Computed values

We ran Boltzmann equation in PET-MAD, on a structure that the potential relaxed and DFT didn't on Ge3Te2Se (space group #36) (temperature: 300) and found that its off-diagonal fraction κ_OD/κ_L at 300 K (phonon Boltzmann transport, MLFF) is 4.52 %, its relative weight of the four-phonon channel in the scattering of phonons that carry heat, from MLIP-based Boltzmann transport at 300 K is 7.9 %, its phonon mean free path at 50% cumulative lattice thermal conductivity at 300 K (BTE, machine-learning potential) is 25.7 nm, its lattice contribution to the a-axis thermal conductivity at 300 K (MLFF + BTE) is 4.60 W m⁻¹ K⁻¹, its κ_L along b at 300 K (BTE, MLIP) is 0.58 W m⁻¹ K⁻¹ and its c-axis lattice thermal conductivity at 300 K from the Boltzmann transport equation with a machine-learned potential is 2.12 W m⁻¹ K⁻¹.
When ordered Sn3As3.5P0.5 (space group #5) (temperature: 300) is calculated with Boltzmann equation in PET-MAD, on a structure that the potential relaxed and DFT didn't, the off-diagonal fraction κ_OD/κ_L at 300 K (phonon Boltzmann transport, MLFF) is 2.00 %, the relative weight of the four-phonon channel in the scattering of phonons that carry heat, from MLIP-based Boltzmann transport at 300 K is 11.0 %, the phonon mean free path at 50% cumulative lattice thermal conductivity at 300 K (BTE, machine-learning potential) is 134.7 nm, the lattice contribution to the a-axis thermal conductivity at 300 K (MLFF + BTE) is 7.65 W m⁻¹ K⁻¹, the κ_L along b at 300 K (BTE, MLIP) is 8.10 W m⁻¹ K⁻¹ and the c-axis lattice thermal conductivity at 300 K from the Boltzmann transport equation with a machine-learned potential is 8.46 W m⁻¹ K⁻¹.
When Ba3LaAlGeO8 (space group Pc) (temperature: 300) is calculated with Boltzmann equation in PET-MAD, on a structure that the potential relaxed and DFT didn't, the off-diagonal fraction κ_OD/κ_L at 300 K (phonon Boltzmann transport, MLFF) is 33.19 %, the relative weight of the four-phonon channel in the scattering of phonons that carry heat, from MLIP-based Boltzmann transport at 300 K is 8.5 %, the phonon mean free path at 50% cumulative lattice thermal conductivity at 300 K (BTE, machine-learning potential) is 10.8 nm, the lattice contribution to the a-axis thermal conductivity at 300 K (MLFF + BTE) is 1.20 W m⁻¹ K⁻¹, the κ_L along b at 300 K (BTE, MLIP) is 1.39 W m⁻¹ K⁻¹ and the c-axis lattice thermal conductivity at 300 K from the Boltzmann transport equation with a machine-learned potential is 1.14 W m⁻¹ K⁻¹.
When MnLi2O3 (space group #12) (temperature: 300) is calculated with Boltzmann equation in PET-OMat, on a structure that the potential relaxed and DFT didn't, the off-diagonal fraction κ_OD/κ_L at 300 K (phonon Boltzmann transport, MLFF) is 10.00 %, the relative weight of the four-phonon channel in the scattering of phonons that carry heat, from MLIP-based Boltzmann transport at 300 K is 15.0 %, the phonon mean free path at 50% cumulative lattice thermal conductivity at 300 K (BTE, machine-learning potential) is 18.9 nm, the lattice contribution to the a-axis thermal conductivity at 300 K (MLFF + BTE) is 8.22 W m⁻¹ K⁻¹, the κ_L along b at 300 K (BTE, MLIP) is 7.43 W m⁻¹ K⁻¹ and the c-axis lattice thermal conductivity at 300 K from the Boltzmann transport equation with a machine-learned potential is 5.24 W m⁻¹ K⁻¹.
We ran Boltzmann equation in PET-MAD, on a structure that the potential relaxed and DFT didn't on zinc-blende BeS (space group F-43m) (temperature: 300, grain: 20) and found that its off-diagonal fraction κ_OD/κ_L at 300 K (phonon Boltzmann transport, MLFF) is 0.62 %, its relative weight of the four-phonon channel in the scattering of phonons that carry heat, from MLIP-based Boltzmann transport at 300 K is 5.6 %, its phonon mean free path at 50% cumulative lattice thermal conductivity at 300 K (BTE, machine-learning potential) is 203.1 nm, its lattice contribution to the a-axis thermal conductivity at 300 K (MLFF + BTE) is 162.87 W m⁻¹ K⁻¹, its κ_L along b at 300 K (BTE, MLIP) is 162.87 W m⁻¹ K⁻¹ and its c-axis lattice thermal conductivity at 300 K from the Boltzmann transport equation with a machine-learned potential is 162.87 W m⁻¹ K⁻¹.
We ran Boltzmann equation in PET-MAD, on a structure that the potential relaxed and DFT didn't on Sc2MgO4 (space group #227) (temperature: 300) and found that its off-diagonal fraction κ_OD/κ_L at 300 K (phonon Boltzmann transport, MLFF) is 3.24 %, its relative weight of the four-phonon channel in the scattering of phonons that carry heat, from MLIP-based Boltzmann transport at 300 K is 2.7 %, its phonon mean free path at 50% cumulative lattice thermal conductivity at 300 K (BTE, machine-learning potential) is 102.7 nm, its lattice contribution to the a-axis thermal conductivity at 300 K (MLFF + BTE) is 23.21 W m⁻¹ K⁻¹, its κ_L along b at 300 K (BTE, MLIP) is 23.21 W m⁻¹ K⁻¹ and its c-axis lattice thermal conductivity at 300 K from the Boltzmann transport equation with a machine-learned potential is 23.21 W m⁻¹ K⁻¹.
When Ga2ZnGeN4 (space group #31) (temperature: 300) is calculated with Boltzmann equation in PET-MAD, on a structure that the potential relaxed and DFT didn't, the off-diagonal fraction κ_OD/κ_L at 300 K (phonon Boltzmann transport, MLFF) is 0.25 %, the relative weight of the four-phonon channel in the scattering of phonons that carry heat, from MLIP-based Boltzmann transport at 300 K is 3.2 %, the phonon mean free path at 50% cumulative lattice thermal conductivity at 300 K (BTE, machine-learning potential) is 504.6 nm, the lattice contribution to the a-axis thermal conductivity at 300 K (MLFF + BTE) is 89.96 W m⁻¹ K⁻¹, the κ_L along b at 300 K (BTE, MLIP) is 95.58 W m⁻¹ K⁻¹ and the c-axis lattice thermal conductivity at 300 K from the Boltzmann transport equation with a machine-learned potential is 91.20 W m⁻¹ K⁻¹.
When Ga12ZnRb4Sb4P6 (space group #217) (temperature: 300) is calculated with Boltzmann equation in PET-MAD, on a structure that the potential relaxed and DFT didn't, the off-diagonal fraction κ_OD/κ_L at 300 K (phonon Boltzmann transport, MLFF) is 13.85 %, the relative weight of the four-phonon channel in the scattering of phonons that carry heat, from MLIP-based Boltzmann transport at 300 K is 6.0 %, the phonon mean free path at 50% cumulative lattice thermal conductivity at 300 K (BTE, machine-learning potential) is 36.3 nm, the lattice contribution to the a-axis thermal conductivity at 300 K (MLFF + BTE) is 1.79 W m⁻¹ K⁻¹, the κ_L along b at 300 K (BTE, MLIP) is 1.79 W m⁻¹ K⁻¹ and the c-axis lattice thermal conductivity at 300 K from the Boltzmann transport equation with a machine-learned potential is 1.79 W m⁻¹ K⁻¹.
In the lab, Al5BO9 (Cmc21) shows a thermal conductivity of 4.96 W/(m K) (ceramic, 298 K, 99% dense). We ran Boltzmann equation in PET-MAD, on a structure that the potential relaxed and DFT didn't on Al5BO9 (space group #36) (temperature: 300) and found that its off-diagonal fraction κ_OD/κ_L at 300 K (phonon Boltzmann transport, MLFF) is 7.82 %, its relative weight of the four-phonon channel in the scattering of phonons that carry heat, from MLIP-based Boltzmann transport at 300 K is 6.8 %, its phonon mean free path at 50% cumulative lattice thermal conductivity at 300 K (BTE, machine-learning potential) is 35.3 nm, its lattice contribution to the a-axis thermal conductivity at 300 K (MLFF + BTE) is 10.49 W m⁻¹ K⁻¹, its κ_L along b at 300 K (BTE, MLIP) is 7.28 W m⁻¹ K⁻¹ and its c-axis lattice thermal conductivity at 300 K from the Boltzmann transport equation with a machine-learned potential is 8.91 W m⁻¹ K⁻¹.
We ran Boltzmann equation in PET-MAD, on a structure that the potential relaxed and DFT didn't on Cs6BaPb8O12 (space group R3) (temperature: 300) and found that its off-diagonal fraction κ_OD/κ_L at 300 K (phonon Boltzmann transport, MLFF) is 41.98 %, its relative weight of the four-phonon channel in the scattering of phonons that carry heat, from MLIP-based Boltzmann transport at 300 K is 17.4 %, its phonon mean free path at 50% cumulative lattice thermal conductivity at 300 K (BTE, machine-learning potential) is 14.5 nm, its lattice contribution to the a-axis thermal conductivity at 300 K (MLFF + BTE) is 0.51 W m⁻¹ K⁻¹, its κ_L along b at 300 K (BTE, MLIP) is 0.51 W m⁻¹ K⁻¹ and its c-axis lattice thermal conductivity at 300 K from the Boltzmann transport equation with a machine-learned potential is 0.47 W m⁻¹ K⁻¹.
We ran Boltzmann equation in PET-MAD, on a structure that the potential relaxed and DFT didn't on Sc2ZnO4 (space group #227) (temperature: 300) and found that its off-diagonal fraction κ_OD/κ_L at 300 K (phonon Boltzmann transport, MLFF) is 4.37 %, its relative weight of the four-phonon channel in the scattering of phonons that carry heat, from MLIP-based Boltzmann transport at 300 K is 5.7 %, its phonon mean free path at 50% cumulative lattice thermal conductivity at 300 K (BTE, machine-learning potential) is 74.3 nm, its lattice contribution to the a-axis thermal conductivity at 300 K (MLFF + BTE) is 13.81 W m⁻¹ K⁻¹, its κ_L along b at 300 K (BTE, MLIP) is 13.81 W m⁻¹ K⁻¹ and its c-axis lattice thermal conductivity at 300 K from the Boltzmann transport equation with a machine-learned potential is 13.81 W m⁻¹ K⁻¹.
When CuLiO2 (space group #12) (temperature: 300) is calculated with Boltzmann equation in PET-MAD, on a structure that the potential relaxed and DFT didn't, the off-diagonal fraction κ_OD/κ_L at 300 K (phonon Boltzmann transport, MLFF) is 2.52 %, the relative weight of the four-phonon channel in the scattering of phonons that carry heat, from MLIP-based Boltzmann transport at 300 K is 15.4 %, the phonon mean free path at 50% cumulative lattice thermal conductivity at 300 K (BTE, machine-learning potential) is 12.9 nm, the lattice contribution to the a-axis thermal conductivity at 300 K (MLFF + BTE) is 4.38 W m⁻¹ K⁻¹, the κ_L along b at 300 K (BTE, MLIP) is 30.05 W m⁻¹ K⁻¹ and the c-axis lattice thermal conductivity at 300 K from the Boltzmann transport equation with a machine-learned potential is 4.99 W m⁻¹ K⁻¹.
We ran Boltzmann equation in PET-OMat, on a structure that the potential relaxed and DFT didn't on SrFe2O4 (space group P21) (temperature: 300) and found that its off-diagonal fraction κ_OD/κ_L at 300 K (phonon Boltzmann transport, MLFF) is 34.37 %, its relative weight of the four-phonon channel in the scattering of phonons that carry heat, from MLIP-based Boltzmann transport at 300 K is 12.3 %, its phonon mean free path at 50% cumulative lattice thermal conductivity at 300 K (BTE, machine-learning potential) is 15.4 nm, its lattice contribution to the a-axis thermal conductivity at 300 K (MLFF + BTE) is 1.39 W m⁻¹ K⁻¹, its κ_L along b at 300 K (BTE, MLIP) is 1.14 W m⁻¹ K⁻¹ and its c-axis lattice thermal conductivity at 300 K from the Boltzmann transport equation with a machine-learned potential is 1.47 W m⁻¹ K⁻¹.
Experimentally, ZnO (P63mc) has a thermal conductivity of 54 W/(m K) (single crystal, along c, 300 K). Experimentally, ZnO (wurtzite, P63mc) has a thermal conductivity of 60 W/(m K) (in the basal plane). We ran Boltzmann equation in PET-MAD, on a structure that the potential relaxed and DFT didn't on B3 ZnO (temperature: 300) and found that its off-diagonal fraction κ_OD/κ_L at 300 K (phonon Boltzmann transport, MLFF) is 1.48 %, its relative weight of the four-phonon channel in the scattering of phonons that carry heat, from MLIP-based Boltzmann transport at 300 K is 15.2 %, its phonon mean free path at 50% cumulative lattice thermal conductivity at 300 K (BTE, machine-learning potential) is 144.3 nm, its lattice contribution to the a-axis thermal conductivity at 300 K (MLFF + BTE) is 64.95 W m⁻¹ K⁻¹, its κ_L along b at 300 K (BTE, MLIP) is 64.95 W m⁻¹ K⁻¹ and its c-axis lattice thermal conductivity at 300 K from the Boltzmann transport equation with a machine-learned potential is 64.95 W m⁻¹ K⁻¹.
We ran Boltzmann equation in PET-MAD, on a structure that the potential relaxed and DFT didn't on IrGeAs (space group #31) (temperature: 300) and found that its off-diagonal fraction κ_OD/κ_L at 300 K (phonon Boltzmann transport, MLFF) is 0.31 %, its relative weight of the four-phonon channel in the scattering of phonons that carry heat, from MLIP-based Boltzmann transport at 300 K is 4.4 %, its phonon mean free path at 50% cumulative lattice thermal conductivity at 300 K (BTE, machine-learning potential) is 66.0 nm, its lattice contribution to the a-axis thermal conductivity at 300 K (MLFF + BTE) is 15.54 W m⁻¹ K⁻¹, its κ_L along b at 300 K (BTE, MLIP) is 15.90 W m⁻¹ K⁻¹ and its c-axis lattice thermal conductivity at 300 K from the Boltzmann transport equation with a machine-learned potential is 19.73 W m⁻¹ K⁻¹.
When PbFe2O4 (space group Ama2) (temperature: 300) is calculated with Boltzmann equation in PET-OMat, on a structure that the potential relaxed and DFT didn't, the off-diagonal fraction κ_OD/κ_L at 300 K (phonon Boltzmann transport, MLFF) is 29.35 %, the relative weight of the four-phonon channel in the scattering of phonons that carry heat, from MLIP-based Boltzmann transport at 300 K is 23.3 %, the phonon mean free path at 50% cumulative lattice thermal conductivity at 300 K (BTE, machine-learning potential) is 2.6 nm, the lattice contribution to the a-axis thermal conductivity at 300 K (MLFF + BTE) is 1.43 W m⁻¹ K⁻¹, the κ_L along b at 300 K (BTE, MLIP) is 1.09 W m⁻¹ K⁻¹ and the c-axis lattice thermal conductivity at 300 K from the Boltzmann transport equation with a machine-learned potential is 0.94 W m⁻¹ K⁻¹.